Simulation summary

DFT-r2SCAN run on Ca2La2Ru [P4/mmm] finished: reflectance (450 nm) = 48 %, reflectance (550 nm) = 59 %, reflectance (633 nm) = 60 %, reflectance (650 nm) = 60 %
DFT-r2SCAN run on monoclinic Sc6Ge2P3Se [C2/m, no. 12] finished: resistivity times mean free path along worst axis = 56.0 ×10⁻¹⁶ Ω m²
DFT-r2SCAN run on tetragonal Zr2Ru [P4/mmm, no. 123] finished: field gradient Vzz (Ru) = -0.56 ×10²¹ V/m², field gradient's asymmetry (Ru) = 0.00, quadrupole coupling size (Ru) = 6.27 MHz, highest NQR line (Ru) = 1.88 MHz
r2SCAN+rVV10 shifted to the HSE06 gap run on Ag3NpCl7 [Cm] finished: refractive index at long wavelengths = 1.93, electronic permittivity = 3.72, refractive index at 589 nm = 2.04, birefringence at long wavelengths = 0.036, birefringence at 589 nm = 0.060, onset of direct absorption at 1 per μm = 2.35 eV